Calculated properties

## TlHgIF2 (space group P21/m)
r2SCAN with spin–orbit coupling results
spin splitting ΔE_VB: 0.00 meV
valence-band spin-splitting coefficient α: 0.00 eV Å
spin-splitting energy ΔE (CB): 0.00 meV
spin-splitting coefficient α for conduction electrons: 0.00 eV Å

## CICl2F3 (space group Cmce)
r2SCAN with spin–orbit coupling results
spin splitting ΔE_VB: 0.00 meV
valence-band spin-splitting coefficient α: 0.00 eV Å
spin-splitting energy ΔE (CB): 0.00 meV
spin-splitting coefficient α for conduction electrons: 0.00 eV Å

## Na3Tl2I5 (space group R-3m)
r2SCAN with spin–orbit coupling results
spin splitting ΔE_VB: 0.00 meV
valence-band spin-splitting coefficient α: 0.00 eV Å
spin-splitting energy ΔE (CB): 0.00 meV
spin-splitting coefficient α for conduction electrons: 0.00 eV Å

## Sr2BiF (space group Cmce)
r2SCAN with spin–orbit coupling results
spin splitting ΔE_VB: 0.00 meV
valence-band spin-splitting coefficient α: 0.00 eV Å
spin-splitting energy ΔE (CB): 0.00 meV
spin-splitting coefficient α for conduction electrons: 0.00 eV Å

## K2CdO2 (space group Pbcn)
r2SCAN with spin–orbit coupling results
spin splitting ΔE_VB: 0.00 meV
valence-band spin-splitting coefficient α: 0.00 eV Å
spin-splitting energy ΔE (CB): 0.00 meV
spin-splitting coefficient α for conduction electrons: 0.00 eV Å

## C8H22Al2F2N2O8P2 (space group P-1)
r2SCAN with spin–orbit coupling results
spin splitting ΔE_VB: 0.00 meV
valence-band spin-splitting coefficient α: 0.00 eV Å
spin-splitting energy ΔE (CB): 0.00 meV
spin-splitting coefficient α for conduction electrons: 0.00 eV Å

## TlHg3F7 (space group C2/m)
r2SCAN with spin–orbit coupling results
spin splitting ΔE_VB: 0.00 meV
valence-band spin-splitting coefficient α: 0.00 eV Å
spin-splitting energy ΔE (CB): 0.00 meV
spin-splitting coefficient α for conduction electrons: 0.00 eV Å

## ZnPdCl6 (space group P-31c)
r2SCAN with spin–orbit coupling results
spin splitting ΔE_VB: 0.00 meV
valence-band spin-splitting coefficient α: 0.00 eV Å
spin-splitting energy ΔE (CB): 0.00 meV
spin-splitting coefficient α for conduction electrons: 0.00 eV Å